Simulation summary

Task: estimate the r²SCAN result for orthorhombic CaRhAl in Pnma.
Answer: calculated band gap 0.00 eV

Task: estimate the HSE result for cubic Y₃Ga₃Mo₂O₁₂ in Ia3̄d.
Answer: calculated band gap 2.52 eV

Task: estimate the HSE result for orthorhombic CsLa₂AgTe₄ in Cmcm.
Answer: calculated band gap 1.56 eV

Task: estimate the HSE result for trigonal Ca₉Sb₂Te₆ in P3̄1m.
Answer: calculated band gap 1.28 eV

Q: What does HSE give for Ba2MnWO8 in I-4?
A: The calculated band gap is 1.91 eV.

Q: What does HSE give for hexagonal Y₂CuPO₂ in P6₃/mmc?
A: The calculated band gap is 0.91 eV.

Task: estimate the HSE06+D3 result for BiInF8 in C2/m.
Answer: calculated band gap 5.05 eV

Q: What does r²SCAN give for orthorhombic NbVO₅ in Pnma?
A: The calculated band gap is 2.69 eV.

Task: estimate the HSE result for Y2MgGeO6 in R3.
Answer: calculated band gap 6.52 eV

Task: estimate the r2SCANh result for LiCa3GdPd11O16 in Cm.
Answer: calculated band gap 0.35 eV

Task: estimate the HSE result for NiNbF8 in P-1.
Answer: calculated band gap 1.96 eV

Task: estimate the HSE06 with spin-orbit coupling result for orthorhombic SrBi₂Se₄ in Pnma.
Answer: calculated band gap 1.09 eV